Calculated properties

r2SCAN run on tetragonal ZrFe₄P₂ (P4₂/mnm) finished: Drude plasma energy ħΩ_p = 3.09 eV, √⟨v_F²⟩ = 2.91 ×10⁵ m/s, figure of merit ρ_0λ = 17.0 ×10⁻¹⁶ Ω m², smallest principal plasma frequency = 2.88 eV, maximum plasma frequency = 3.49 eV, resistivity × MFP along the best axis = 14.1 ×10⁻¹⁶ Ω m²
r2SCAN run on monoclinic YAg₂BiSe₄ (P2/m) finished: 11 component of the elastic stiffness tensor in Voigt notation = 72.1 GPa, 12 component of the elastic stiffness tensor in Voigt notation = 44.6 GPa, 13 component of the elastic stiffness tensor in Voigt notation = 49.6 GPa, 22 component of the elastic stiffness tensor in Voigt notation = 107 GPa, 23 component of the elastic stiffness tensor in Voigt notation = 48.5 GPa, 33 component of the elastic stiffness tensor in Voigt notation = 96.9 GPa
r2SCAN run on Ti4SnO10 (P-1) finished: average volume of titanium atoms by Bader partitioning = 6.9 Å^3, average volume of tin atoms by Bader partitioning = 9.6 Å^3, average volume of oxygen atoms by Bader partitioning = 12.4 Å^3
r2SCAN run on tetragonal Zr₉In₂Sn (P4/mmm) finished: Drude plasma energy ħΩ_p = 3.32 eV, √⟨v_F²⟩ = 3.91 ×10⁵ m/s, figure of merit ρ_0λ = 18.2 ×10⁻¹⁶ Ω m², smallest principal plasma frequency = 3.20 eV, maximum plasma frequency = 3.38 eV, resistivity × MFP along the best axis = 17.4 ×10⁻¹⁶ Ω m²
r2SCAN run on NiPd8Pt2 (C2/m) finished: worst-axis ρ_0λ = 10.6 ×10⁻¹⁶ Ω m², degree of transport spin polarisation = 29 %
r2SCAN run on rhombohedral BaCuZn₂ (R3m) finished: formation enthalpy = -0.19 eV per atom
r2SCAN+rVV10 run on orthorhombic BaLaNiTe₃ (Cmcm) finished: La quadrupolar coupling constant C_Q (absolute value) = 15.0 MHz, La NQR frequency ν_NQR (highest line) = 3.17 MHz, main component V_zz of the EFG tensor at Ni = -18.6 ×10²¹ V/m², electric field gradient asymmetry η at the nickel nucleus = 0.38, Ni quadrupolar coupling constant C_Q (absolute value) = 72.8 MHz, Ni NQR frequency ν_NQR (highest line) = 37.3 MHz
r2SCAN run on Sc2NiAuC (P4/mmm) finished: perceptual lightness L* = 75, redness (a*) = -5, b* = 6, CIELAB chroma = 8
r2SCAN run on rhombohedral Ca₄RhAg₂ (R3̄m) finished: d_NN(Ca–Ag) = 3.00 Å, d_NN(Ca–Rh) = 3.02 Å
r2SCAN+U run on RbMoF6 (Immm) finished: electron mass parallel to the a-axis = 22 m0, effective electron mass in the b direction = 25 m0
r2SCAN with spin–orbit coupling run on Co2Ni5Pt4 (C2/m) finished: MAE/V = 2.29 MJ/m³, magneto-crystalline anisotropy energy E_MCA = 0.29 meV per magnetic atom, μ₀H_K = 7.3 T, magnetic hardness parameter = 2.16, theoretical maximum energy product = 123 kJ/m³, spin part of the magnetisation = 0.79 T
r2SCAN run on tetragonal Ca₂CuAu₃Ga₄ (P4̄m2) finished: cell volume per atom = 19.6 Å³/atom
r2SCAN+rVV10 run on RbTcI6 (C2/m) finished: cell volume per atom = 41.6 Å³/atom
r2SCAN run on RaZnH4 (Pnma) finished: density of states effective mass for electrons = 1.8 m0, N_C (300 K) = 6.3e+19 cm⁻³, spacing of the two lowest CBs = 0.23 eV, hole mass = 1.8 m0, hole DOS effective mass = 5.3 m0, VB effective density of states at 300 K = 3.1e+20 cm⁻³
HSE06 run on monoclinic NaMnP₂O₇ (P2₁) finished: calculated lowest direct bandgap = 3.23 eV
r2SCAN run on rhombohedral Ca₄Zn₃Al (R3̄m) finished: 11 component of the elastic stiffness tensor in Voigt notation = 76.9 GPa, 12 component of the elastic stiffness tensor in Voigt notation = 22.4 GPa, 13 component of the elastic stiffness tensor in Voigt notation = 12.0 GPa, 33 component of the elastic stiffness tensor in Voigt notation = 86.2 GPa, 44 component of the elastic stiffness tensor in Voigt notation = 22.1 GPa, 14 component of the elastic stiffness tensor in Voigt notation = -12.1 GPa
r2SCAN run on cubic Na₆InCl₈ (Fm3̄m) finished: density of states effective mass for electrons = 1.4 m0, N_C (300 K) = 4.3e+19 cm⁻³, energy separation to the next conduction band of the same spin = 2.63 eV, hole mass = 3.1 m0, hole DOS effective mass = 3.4 m0, VB effective density of states at 300 K = 1.6e+20 cm⁻³
r2SCAN+rVV10 run on orthorhombic RbPbSb (Pnma) finished: rubidium 4p occupation number per atom = 6.0, VBM-referenced center of mass of the occupied Rb 4p partial DOS = -12.56 eV, lead 6s occupation number per atom = 1.8, VBM-referenced center of mass of the occupied Pb 6s partial DOS = -8.57 eV, lead 6p occupation number per atom = 2.2, antimony 5s occupation number per atom = 1.7
r2SCAN with spin–orbit coupling run on cubic Cs₂AgLuCl₆ (Fm3̄m) finished: energy separation of the spin-split valence bands = 0.00 meV, valence-band spin-splitting coefficient α = 0.00 eV Å, magnitude of the conduction-band spin splitting = 0.00 meV, linear spin-splitting coefficient of the conduction band = 0.00 eV Å
r2SCAN run on tetragonal Sr₂CaMg₃Sn₄ (P4̄m2) finished: formation enthalpy = -0.52 eV per atom
r2SCAN run on tetragonal NiZnGe (P4/nmm) finished: abs. cross section per particle volume (small sphere in water, 400–700 nm) = 17 μm²/μm³, abs. cross section per particle volume (small sphere in water, 700–1350 nm) = 7.2 μm²/μm³
r2SCAN+rVV10 run on orthorhombic Sn₂Se₂S (Immm) finished: abs. cross section per particle volume (small sphere in water, 400–700 nm) = 12 μm²/μm³, abs. cross section per particle volume (small sphere in water, 700–1350 nm) = 8.3 μm²/μm³
r2SCAN run on MgZr4Pd (P4/mmm) finished: main component V_zz of the EFG tensor at Mg = -0.16 ×10²¹ V/m², electric field gradient asymmetry η at the magnesium nucleus = 0.00, Mg quadrupolar coupling constant C_Q (absolute value) = 0.774 MHz, Mg NQR frequency ν_NQR (highest line) = 0.232 MHz, main component V_zz of the EFG tensor at Pd = -7.30 ×10²¹ V/m², electric field gradient asymmetry η at the palladium nucleus = 0.00
r2SCAN+U+rVV10 run on monoclinic Rb₂LiVCl₆ (C2/m) finished: m_h* (⊥ bc plane) = 12 m0, m_h* along b = 30 m0, m_h* along c = 47 m0